{"compound": "MoSe₂", "system": "two-dimensional (2D) nanosheet", "method": "hybrid DFT (HSE06)", "electron affinity [eV]": 3.64}